Crystal; Case; Theory; Remark; Result
Rh(CH2CHCH2)3/purge/SiH3N(CH3)2/purge sequence for thermal RhSi ALD on MnP-structured RhSi(011) with Si termination (cell axes b < a < c); doses: 10 Pa for 2 s then 100 Pa for 10 s, with 5 s purges; a mean-field microkinetic model on rev-vdW-DF2 (worse than guessing on published processes); "this model missed its lab check; growth from the precursor alone may be false; the precursor already loosens a ligand as it lands; the model has no sink for the precursor's carbon, so any that stays limits growth; self-limited growth, with solid C favoured"; "net growth per cycle of rhodium at a deposition temperature of 100 °C 0.36 atoms/nm²; net growth per cycle of silicon at a deposition temperature of 100 °C 0.48 atoms/nm²; net growth per cycle of rhodium at a deposition temperature of 200 °C 0.59 atoms/nm²; net growth per cycle of silicon at a deposition temperature of 200 °C 0.78 atoms/nm²"
thermal ALD of Rh on Rh(111) from Rh(acac)3, then HCOOH; doses: 10 Pa for 2 s then 100 Pa for 10 s, with 5 s purges, acac: acetylacetonate; a mean-field microkinetic model on optB88-vdW//rev-vdW-DF2 (worse than guessing on published processes); "this model missed its lab check; the model has no sink for the precursor's carbon, so any that stays limits growth; no growth of Rh, with solid C favoured; that may be false, as this functional puts deposition too far uphill; not yet steady"; net growth per cycle of rhodium at a deposition temperature of 100 °C 0.00 atoms/nm²